Task: estimate the transition-state theory on r²SCAN+rVV10 result for the reaction MoCl5 → MoCl4* + Cl* at a full inhibitor layer of butylphosphonic acid (bound by BuPO3H2 → PC4H10O3* + H*; 2.8 per nm²), less one molecule per cell, on wurtzite CoO(0001) with 5.7 bridging OH per nm² (a model of native cobalt oxide) (1.40 nm² cell, gas at 10 Pa) (remark: not checked against measurements; a surface atom is drawn up, over an unknown barrier; from a constrained structure, not a true saddle; in the adsorbed product the ligand only bridges to the surface; its electronic state is in doubt; with estimated vibrations).
Answer: log10 of the reverse rate constant in s⁻¹ (400 °C) 9.7

Task: estimate the transition-state theory on rev-vdW-DF2//r²SCAN+rVV10 result for the reaction Ta(NtBu)(NMe2)3 → Ta(NtBu)(NMe2)2* + NMe2* (Ta(NtBu)(NMe2)3 = (tert-butylimido)tris(dimethylamido)tantalum) at a full inhibitor layer of aniline (bound by aniline → C6H6N* + ½ H2; 2.6 per nm²), less one molecule per cell, on clean (110) facet of Mo (1.54 nm² cell, gas at 10 Pa) (remark: not checked against measurements; from a constrained structure, not a true saddle; with estimated vibrations).
Answer: log10 of the reverse rate constant in s⁻¹ (250 °C) 3.4

Q: What does transition-state theory on r²SCAN+rVV10 give for the reaction F* + MoCl5 → Cl* + MoFCl4 on amorphous Al2O3 with 7.2 F per nm² (1.11 nm² cell, gas at 10 Pa) (remark: this method missed its lab check on sticking probabilities; one patch of a glass that a learned potential made; other bonds change too; the slab has a lower form; with estimated vibrations)?
A: The log10 of the reverse rate constant in s⁻¹ (250 °C) is 8.8.

Q: What does transition-state theory on HSE06-D3(BJ)//r²SCAN+rVV10 give for the reaction Mo(NMe2)3* + H2 → MoH(NMe2)2* + HNMe2 on amorphous MoO3 with 4.1 OH per nm² (a model of molybdenum's native oxide), carrying the product of O-H* + Mo(NMe2)4 → O-Mo(NMe2)3* + HNMe2 (1.46 nm² cell, gas at 10 Pa) (remark: not checked against measurements; a spin crossing wasn't calculated; its electronic state is in doubt; one patch of a glass that a learned potential made; the precursor's own reaction is doubtful)?
A: The log10 of the reverse rate constant in s⁻¹ (250 °C) is 4.2 and the log10 of the reaction probability per collision (250 °C) is -10.8.

Task: estimate the transition-state theory on r²SCAN+rVV10 result for the reaction Si-H* + MoCl5 → Si-Cl* + MoHCl4 on β-Si3N4(0001) with 6.0 Si-H and 6.0 NH per nm² (1.50 nm² cell, gas at 10 Pa) (remark: this method missed its lab check on sticking probabilities; with estimated vibrations).
Answer: log10 of the reverse rate constant in s⁻¹ (250 °C) 2.1 and log10 of the reaction probability per collision (250 °C) -9.1

Task: estimate the transition-state theory on optB88-vdW//r²SCAN+rVV10 result for the reaction MoO2Cl2 → MoO2Cl* + Cl* on 0.50 ML O/W(110) in the (2×1) phase (3-fold hollow sites) (1.13 nm² cell, gas at 10 Pa) (remark: r2SCAN+rVV10 missed its lab check on sticking probabilities; a lower path may exist; a structure isn't fully relaxed; other bonds change too).
Answer: log10 of the reverse rate constant in s⁻¹ (250 °C) 7.3

Q: What does transition-state theory on r²SCAN+rVV10 give for the reaction RuCp2 → C10H9Ru* + H* (by C-H scission; RuCp2 = bis(cyclopentadienyl)ruthenium) on bare W-terminated WC(0001) (0.88 nm² cell, gas at 10 Pa) (remark: this method missed its lab check on sticking probabilities; a lower, reacted state exists; the saddle may be that of another motion)?
A: The log10 of the reverse rate constant in s⁻¹ (250 °C) is -2.8 and the log10 of the reaction probability per collision (250 °C) is 0.0.

Q: What does transition-state theory on optB88-vdW//r²SCAN+rVV10 give for the reaction Mo(CO)6 → Mo(CO)5* + CO* at a full inhibitor layer of thiophene (bound by thiophene → C4H3S* + ½ H2; 3.9 per nm²), less one molecule per cell, on bare (100) face of TiN (1.78 nm² cell, gas at 10 Pa) (remark: not checked against measurements; other bonds change too; the inhibitors move aside, over an unknown barrier; with estimated vibrations)?
A: The log10 of the reverse rate constant in s⁻¹ (250 °C) is 5.0.